Computed values

1. orthorhombic Ni₅YSi₃ (space group Pnma, #62): DFT (r2SCAN) bulk resistivity times mean free path along the axis where the product is largest 38.0 ×10⁻¹⁶ Ω m²
2. tetragonal GaZn₂Rh₄Mg (space group P4/mmm, #123): DFT (r2SCAN) bulk resistivity times mean free path along the axis where the product is largest 10.6 ×10⁻¹⁶ Ω m²
3. tetragonal Al₄Ga₃MgBa₂ (space group P4̄m2, #115): DFT (r2SCAN) bulk resistivity times mean free path along the axis where the product is largest 122 ×10⁻¹⁶ Ω m²
4. Zr2CoBi (space group P21/m): DFT (r2SCAN) bulk resistivity times mean free path along the axis where the product is largest 42.8 ×10⁻¹⁶ Ω m²
5. Ti3Pt4 (space group R-3): DFT (r2SCAN) bulk resistivity times mean free path along the axis where the product is largest 26.1 ×10⁻¹⁶ Ω m²
6. Ca3Ga2Ge2 (space group C2/m): DFT (r2SCAN) bulk resistivity times mean free path along the axis where the product is largest 57.1 ×10⁻¹⁶ Ω m²
7. monoclinic Hf₂Sc₃YN₆ (space group C2/m, #12): DFT (r2SCAN) bulk resistivity times mean free path along the axis where the product is largest 16.0 ×10⁻¹⁶ Ω m²
8. monoclinic Pt₈PdFe₂ (space group C2/m, #12): DFT (r2SCAN) bulk resistivity times mean free path along the axis where the product is largest 17.6 ×10⁻¹⁶ Ω m², transport spin polarization 30 %
9. rhombohedral ordered In₀.₄Ga₀.₆ (space group R3̄m, #166): DFT (r2SCAN) bulk resistivity times mean free path along the axis where the product is largest 10.5 ×10⁻¹⁶ Ω m²
10. YbRhSn (space group P-62m): DFT (r2SCAN) bulk resistivity times mean free path along the axis where the product is largest 23.4 ×10⁻¹⁶ Ω m²
11. hexagonal PtRh₃Ru₃ (space group P6₃/m, #176): DFT (r2SCAN) bulk resistivity times mean free path along the axis where the product is largest 14.4 ×10⁻¹⁶ Ω m²
12. tetragonal ZnAu₄Ca₅ (space group P4/mmm, #123): DFT (r2SCAN) bulk resistivity times mean free path along the axis where the product is largest 11.2 ×10⁻¹⁶ Ω m²
13. orthorhombic ZnZrSc₂ (space group Imm2, #44): DFT (r2SCAN) bulk resistivity times mean free path along the axis where the product is largest 19.3 ×10⁻¹⁶ Ω m²
14. hexagonal NiCaAs (space group P6₃/mmc, #194): DFT (r2SCAN) bulk resistivity times mean free path along the axis where the product is largest 50.2 ×10⁻¹⁶ Ω m², transport spin polarization -11 %
15. tetragonal Bi₃Sr₄Ba₂F₂ (space group I4/mmm, #139): r²SCAN+rVV10 bulk resistivity times mean free path along the axis where the product is largest 570 ×10⁻¹⁶ Ω m², transport spin polarization 24 %
16. La3Sc2Sn3 (space group P63/mcm): DFT (r2SCAN) bulk resistivity times mean free path along the axis where the product is largest 57.5 ×10⁻¹⁶ Ω m², transport spin polarization 22 %